First-principles data

Crystal  Space group  Case  Theory  Remark  Highest phonon wavenumber at q = 0 (without LO–TO splitting) [cm⁻¹]
YPdMgGe<sub>2</sub>  #119  -  HSE06  without LO-TO splitting  311
Al<sub>2</sub>PSb  #12  -  PET-OMat-S (machine-learned potential)  without LO-TO splitting  320
NiAu  #129  -  r2SCAN  without LO-TO splitting  250
TaSi2C3  P3m1  +1% uniaxial strain along [0001]  HSEsol  without LO-TO splitting  811
hcp iron  -  -0.75% biaxial strain in the (11-20) plane  HSE06  without LO-TO splitting  357
CdAlSbSe  #160  -1% biaxial strain in the (0001) plane  CAM-B3LYP  without LO-TO splitting  349
LaSeO<sub>3</sub>Cl  #11  -  r²SCAN+D4  without LO-TO splitting  859
La<sub>3</sub>PdAl<sub>3</sub>Si<sub>2</sub>  #189  -  HSE06  without LO-TO splitting  295